First-principles data

* W7Ge in I4/mmm, on the lattice of V7Ge: DFT (PBEsol) density of electronic states g(E) within roughly 0.2 eV on either side of the Fermi level 0.447 states/eV per atom
* IrSeF in P3m1: rev-vdW-DF2 mh* (harmonic average over directions) 0.632 mₑ, VRH shear modulus G 31.51 GPa, Young's modulus (Voigt–Reuss–Hill average) 80.07 GPa, elastic stiffness constant C11 171.4 GPa, elastic stiffness constant C12 59.14 GPa
* tetragonal Mn1 Ti4 in I4/m: PET-OMat-S (machine-learned potential) lowest zone-center optical phonon frequency (negative if imaginary) 70.56 cm⁻¹
* tetragonal Ag5 Cu2 in I4/mmm: r2SCAN meta-GGA elastic stiffness constant C33 129.7 GPa, elastic stiffness constant C44 53.75 GPa, Hill-averaged Poisson ratio 0.371, longitudinal acoustic velocity (polycrystalline average) 3.941 km/s, aggregate shear-wave velocity VS 1.786 km/s, elastic Debye temperature θD 239.9 K
* tetragonal Cr1 Rh6 Ru1 in P4/mmm: MS-PBEl net magnetization 0.31 Bohr magnetons per atom
* triclinic C₆H₆Cl₆FeO₉Ru₂ in P1̄, at 0.5 GPa: r2SCAN meta-GGA max. atomic spin moment ms 3.499 μB
* orthorhombic Pd3 Zn1 in Imm2: DFT (PBEsol) density of electronic states g(E) within roughly 0.2 eV on either side of the Fermi level 0.540 states/eV per atom, ⟨vF⟩ 5.153 10⁵ m/s
* cubic Cs2 F6 Sn1 in Fm3̄m: HISS computed Eg^dir 9.362 eV
* Sr2Pd3CuBi4 in P-4m2, -2.4% uniaxial strain along [100]: LAK computed band-gap energy 0.00 eV
* monoclinic Co7 Ti3 in C2/m: r2SCAN meta-GGA mean atomic volume 11.5 Å³/atom
* trigonal Ge4 Ni6 Pt1 in P3m1: LAK density of electronic states g(E) within roughly 0.4 eV on either side of the Fermi level 0.552 states/eV per atom
* trigonal C2 P2 Ti3 V1 in P3̄m1: DFT-LDA (remark: doubtful: it includes the strain energy of another functional's geometry) heat of formation -1.04 eV per atom
* trigonal Hf3 S1 Se3 Te2 in P3m1: HSE06+D3(BJ) (remark: doubtful: it includes the strain energy of another functional's geometry) heat of formation -1.38 eV per atom
* tetragonal Mn5 Ta4 V1 in P4/mmm: PET-OMat-S (machine-learned potential) mean atomic volume 13.9 Å³/atom
* cubic Cd1 Ge1 Mg1 in F4̄3m, +0.75% uniaxial strain along [111]: HSE06 hybrid DFT mean atomic volume 22.3 Å³/atom
* Ba2AsH in P4/nmm: vdW-DF3-opt2 electron effective mass m* 0.24 mₑ
* Ta5Cr2 in R-3m, on the lattice of Ta5Mo2: DFT-LDA density of electronic states g(E) within roughly 0.2 eV on either side of the Fermi level 1.157 states/eV per atom
* tetragonal Ba1 F1 Ge1 Sc1 in P4/nmm: WC electron effective mass m* 2.34 mₑ
* orthorhombic Al3 Ta2 in Cmcm: r2SCAN meta-GGA density of electronic states g(E) within roughly 0.2 eV on either side of the Fermi level 0.551 states/eV per atom
* orthorhombic B2 Co1 Mn1 in Pmc2₁: DFT (PBEsol) heat of formation -0.46 eV per atom
* Ba3Cu2O5 in Immm: BEEF-vdW (remark: doubtful: it includes the strain energy of another functional's geometry) heat of formation -1.91 eV per atom
* trigonal C3 Hf5 Si1 Ta1 in P3m1: DFT (PBEsol) heat of formation -0.56 eV per atom
* trigonal Mo2 Se2 Te4 V1 in P3m1, +2% biaxial strain in the (0001) plane: ωB97X net magnetization 0.11 Bohr magnetons per atom
* monoclinic Ca1 Co1 F5 in C2/m: PBEsol0 computed band-gap energy 5.10 eV